Calculated properties

formula	symmetry	system	theory	remark	result
Rb₃Li₂I₅	#71	-	mBEEF	-	enthalpy of formation -1.64 eV atom⁻¹
MgPt6Ag	Fm-3m	-	hybrid DFT (HSE06)	-	enthalpy of formation -0.32 eV atom⁻¹
ZrNbV4	F-43m	-	MACE-MPA-0 (machine-learned potential)	-	lowest ω_opt(Γ) (< 0 if imaginary) 121.6 cm⁻¹
AlSe	#166	-	PET-OMAD-S+D3(BJ) (machine-learned potential)	-	V/N 23.4 Å³/atom
Nb₂W₃Mo₄	#164	-	SevenNet-0 (machine-learned potential)	without LO-TO splitting	maximum zone-center phonon frequency (no LO-TO splitting) 213 cm⁻¹
LaZnCd	#194	-	DFT (PBEsol)	-	V/N 23.4 Å³/atom
BeZnTe₂	#26	-	optB88-vdW	-	V/N 25.9 Å³/atom
Ba₃Lu₂O₇	#139	external pressure of 6 GPa	DFT (PBEsol)	-	V/N 15.5 Å³/atom